First-principles data

| Formula | Symmetry | Case | Theory | Calculated band gap [eV] | measured |
|---|---|---|---|---|---|
| Ni2CoSi6(11-20) surface | P-3m1 | 5.7 Å film | GGA-PBE | 0.00 | - |
| GaAgNBr(11-20) surface | R3m | 6.7 Å film | HSE | 1.93 | - |
| NbTaLi2O6 | R3 | - | HSE06@PBE | 5.54 | - |
| rock salt HfN(001) surface | Fm-3m | 6.7 Å film | GGA-PBE | 0.00 | bulk HfN (Fm-3m): band gap = 0 eV (a metal, no gap) |